First-principles data

- CaCu3Si [I4mm, tetragonal], using the CaPt3Si cell parameters: PBEsol ρ_ph(300 K) in the ab plane 23.51 μΩ cm, ρ_c (phonon-limited, 300 K) 19.55 μΩ cm, λ_ep 0.583, electronic mean free path at T = 300 K 5.197 nm